DFT results

NaTl-type LiZn [No. 227], (1 1 1)-oriented surface, thickness t = 3.5 Å
functional: DFT-PBE
calculated band gap: 0.00 eV

As3In4Sb [No. 156]
functional: DFT-PBE
calculated band gap: 0.00 eV

Mo2S3Se3W [No. 8]
functional: DFT-PBE
calculated band gap: 0.95 eV

In2SeTe [No. 123]
functional: DFT (LDA)
calculated band gap: 0.00 eV

magnesium aluminate spinel [No. 227]
functional: mBJ
calculated band gap: 7.41 eV

cuprite (cuprous oxide)
functional: PBEsol+U
calculated band gap: 0.73 eV
experimental value: band gap 2.1 eV (cuprite)

AgNa3O [No. 221]
functional: DFT-PBE
calculated band gap: 0.34 eV

AlIn2N4Y [No. 65]
functional: DFT (LDA)
calculated band gap: 0.26 eV

beta-platinum(II) iodide [No. 14], (0 1 0)-oriented surface, thickness t = 17.0 Å
functional: RPBE
calculated band gap: 0.53 eV

Al2GaP3 [No. 44], (0 1 0)-oriented surface, thickness t = 17.4 Å
functional: PBE+D3(BJ)
calculated band gap: 1.15 eV

anti-Ruddlesden-Popper OSb2Sr4 [No. 139]
functional: HSE06@PBE
calculated band gap: 1.61 eV

AlN [Fm-3m], (110) surface, 21.5 Å film
functional: DFT-PBEsol
calculated band gap: 1.23 eV
experimental value: bulk AlN (P63mc): band gap 6.02 eV (298 K, direct)